First-principles data

compound  symmetry  system  theory  remark  result
low-density amorphous structure of InGaZnO4 at 4.75 grams per cubic centimetre  -  H atom (neighbours Zn at 1.55 Å (which has 2 O); nearest O at 2.78 and 2.85 Å) at interstitial H (charge -1; as H on metal; nearest metals Zn at 1.6 Å, In at 2.5 Å, Zn at 2.7 Å, Zn at 3.0 Å and In at 3.1 Å)  LAK on r2SCAN geometries  such values missed their lab check, which had only other elements; a learned potential made the glass; usually not the lowest form at this charge; includes a lasting rearrangement of the glass  ²H C_Q 0.076 MHz; asymmetry ηQ of the quadrupole coupling tensor 0.07
SOCl2 on an a-SiO2 surface with an OH density of 4.1 nm⁻²  -  coverage 0.69 per nm², intact  rev-vdW-DF2//r2SCAN+rVV10  the same calculation in r2SCAN+rVV10 missed its lab check; one small patch, and a learned potential made the glass; the surface is metastable, as it has a lower form  E_slab+ads − E_slab − E_ads,free -0.63 eV
fragmentation pathway [SnHBr2]⁺ → SnHBr + [Br]⁺ (gas phase)  -  -  ωB97M-V//ωB97X-D3(BJ)  not checked against measurements  dissociation energy (T = 0 K) 5.62 eV
SiMe2Cl2 adsorbed on fluorinated monoclinic HfO2(-111), with 18.3 F per nm²  -  coverage 0.76 per nm², intact  r2SCAN+rVV10  not checked against measurements; the surface is metastable, as it has a lower form  E_slab+ads − E_slab − E_ads,free -0.58 eV
non-crystalline In-Zn oxide of metal composition In:Zn = 1:2  -  O atom (bonded to 1 In and 3 Zn; 3.55 Å from the defect) at an O vacancy (charge 0; the missing O was bonded to 1 In and 3 Zn; nearest metals In at 1.9 Å, Zn at 2.0 Å, Zn at 2.5 Å, Zn at 2.6 Å and Zn at 3.3 Å)  HSE06 on r2SCAN geometries  such values missed their lab check; a learned potential made the glass; the structure isn't a minimum in HSE06; includes a lasting rearrangement of the glass  ¹⁷O quadrupole coupling constant (C_Q) -1.81 MHz
Si(100)-(2×1), with one H on each dimer atom, carrying the product of Si-H* + RuCpEt(CO)2 → Si-RuEt(CO)2* + CpH  -  reaction RuEt(CO)2* + H2 → RuH(CO)2* + C2H6 (with further changes of bonds), 1.18 nm² cell  r2SCAN+rVV10  other bonds change too  r(Ru–H) for the bond formed, product structure 1.76 Å
reaction Mo(N(CH3)2)2(NH)* + H* → Mo(N(CH3)2)(NH)* + HN(CH3)2* on Mo/N-terminated β-Mo2N(001)  -  -  rev-vdW-DF2  this method puts whole depositions too far uphill  reaction energy with each species adsorbed separately 0.08 eV
amorphous In-Ga-Zn oxide (In:Ga:Zn = 3:2:1)  -  In atom (neighbours O at 2.08, 2.15, 2.21, 2.21 and 2.26 Å; nearest metal Zn at 3.33 Å; 5.16 Å from the defect) at an O vacancy (charge +1; the missing O was bonded to 2 In, 1 Ga and 1 Zn; nearest metals Ga at 2.0 Å, Zn at 2.5 Å, In at 2.7 Å, In at 3.1 Å and In at 3.6 Å)  r2SCAN  not checked against measurements; a learned potential made the glass; it may ionize in a larger cell; this method's Ga and In couplings were 30 to 70% too small in two measured radicals; the isotropic part lacks core polarization; this form is never the stable one in HSE06  a_iso(¹¹⁵In) 340 MHz; ¹¹⁵In A-tensor principal value (smallest by absolute value) 335 MHz; second-strongest principal hyperfine coupling to the indium-115 nucleus 336 MHz; ¹¹⁵In hyperfine coupling tensor principal component (largest in magnitude) 350 MHz
gas-phase reaction Al(N(CH3)2)2Cl → Al(N(CH3)2)2 + Cl  -  -  RPBE//PBE0-D3(BJ)  not checked against measurements  reaction enthalpy at 298 K 461.5 kJ mol⁻¹
barium-doped ZrO2, monoclinic P21/c polymorph, 3.12% cation-site substitution, 1.56% of O sites vacant as compensation  -  clamped to the polar phase's (001) plane at -1% biaxial strain, in its own lowest orientation, one quasi-random Zr31BaO63 cell  PBEsol  not checked against measurements  shortest cell edge in the pseudocubic setting 5.002 Å; intermediate pseudocubic lattice parameter 5.223 Å; longest pseudocubic axis 5.333 Å
gaseous (CH2SiH3)2  -  name: 1,4-disilabutane  binary-encounter-Bethe (BEB) theory on Hartree-Fock orbitals with an ωB97M-V threshold  not checked against measurements  total ionisation cross section σ_ion for 100 eV electrons 12.9 Å²; total ionisation cross section σ_ion for 200 eV electrons 9.81 Å²; total ionisation cross section σ_ion for 500 eV electrons 5.55 Å²; total ionisation cross section σ_ion for 1000 eV electrons 3.31 Å²
RuI* + * → Ru* + I* on Ru(0001), with * a surface site  -  -  RPBE//rev-vdW-DF2  a pose with a barely broken bond is lower; an earlier saddle may be higher  activation barrier relative to the adsorbed reactant 0.06 eV
gaseous Ir(MeCp)(cod)  -  name: (1,5-cyclooctadiene)(methylcyclopentadienyl)iridium  binary-encounter-Bethe (BEB) theory on Hartree-Fock orbitals with an ωB97M-V threshold  not checked against measurements; Hartree-Fock's electronic state may differ from DFT's  total ionisation cross section σ_ion for 50 eV electrons 36.8 Å²; total ionisation cross section σ_ion for 70 eV electrons 38.9 Å²; total ionisation cross section σ_ion for 100 eV electrons 37.8 Å²; total ionisation cross section σ_ion for 200 eV electrons 30.0 Å²; total ionisation cross section σ_ion for 500 eV electrons 17.6 Å²; total ionisation cross section σ_ion for 1000 eV electrons 10.7 Å²
amorphous In-Ga-Zn oxide (In:Ga:Zn = 5:1:6)  -  O atom (neighbours Ga at 1.84 Å (which has 4 O), In at 2.21 Å (6 O), In at 2.36 Å (5 O)), defect-free, quenched sample 3, 1 eV broadening, energy scale calibrated to ZnO's measured peak  r2SCAN with a full core hole  not checked against measurements; a learned potential made the glass  maximum cross-section σ_max of the 1st of 4 O K-edge absorption peaks 1.02 Mb; cross section at the 2nd of 4 maxima in the O K-edge NEXAFS 0.78 Mb; σ_abs at the 3rd of 4 O K-edge peaks 0.78 Mb; O K-edge NEXAFS peak height (absolute cross section, 4th of 4 peaks) 0.60 Mb
β-silicon nitride  -  carbon-for-nitrogen substitution (C_N), 2c (on the threefold axis) N site, charge -1, no free-carrier scattering, 1e20 defects/cm³, averaged over directions  HSE06 (partly with r2SCAN force constants) + T-matrix and Boltzmann transport  the same calculation in r2SCAN missed its lab check on dopants that give free carriers; the defect's scattering is probably a little low; the change in the bonds probably reaches beyond the atoms calculated; this method makes the pure crystal's conductivity far too high  lattice contribution to the thermal conductivity at 200 K 305 W/(m K); lattice contribution to the thermal conductivity at 400 K 124 W/(m K); lattice contribution to the thermal conductivity at 600 K 75.9 W/(m K)
Al8Mo3  No. 12  averaged over orientations, single crystal with fully diffuse surfaces  RPBE + a Boltzmann size-effect model  not checked against measurements; its bulk resistivity comes from a calculation that missed its lab check; it has a gap in HSE06, so may be no metal  film resistivity ρ at t = 5 nm, T = 295 K 788 μΩ·cm; film resistivity ρ at t = 10 nm, T = 295 K 556 μΩ·cm; film resistivity ρ at t = 20 nm, T = 295 K 420 μΩ·cm; film resistivity ρ at t = 50 nm, T = 295 K 324 μΩ·cm
amorphous hydrogenated silicon carbide (a-SiC:H) containing 42 at.% hydrogen (Si40C44H60 model)  -  reaction Si-Si + HF → Si-F + H-Si of one molecule with one Si-Si bond, at one 2.47 Å bond picked for a low transition state, with the attacked Si bonded to 3 C and 1 Si, and the leaving Si to 3 C and 1 Si at angles of 101°, 110° and 119° to the bond, in the product  r2SCAN+rVV10  the glass is a bond-switching model  Si–Si distance between the attacked center and the leaving atom 3.58 Å; distance of the molecule's fluorine atom from the attacked silicon atom 1.63 Å; internuclear distance r from the transferred H to the F of the attacking molecule 1.99 Å; r(leaving Si···transferred H) 1.46 Å
CH4 adsorbed on amorphous Al2O3 (F: 7.2 nm⁻²)  -  coverage 0.90 per nm², intact  HSE06-D3//r2SCAN+rVV10  not checked against measurements; one small patch, and a learned potential made the glass; the surface is metastable, as it has a lower form  E_slab+ads − E_slab − E_ads,free -0.28 eV
CNH2(ads) → CNH(ads) + H(ads) on Al-terminated Al3Ta(110)  -  -  harmonic transition-state theory on r2SCAN+rVV10//rev-vdW-DF2  the same calculation in rev-vdW-DF2 missed its lab check on barriers; a lower minimum than the products' lies just after the saddle  lg(k_rev/s⁻¹) at 300 °C, site-normalised, unit coverages 5.7
CH3CHCH2* → CH3CHCH* + H* on Hf/N-terminated HfN(100)  -  -  r2SCAN+rVV10//rev-vdW-DF2  not checked against measurements; the program warned about an electronic state  reaction energy with each species adsorbed separately 0.18 eV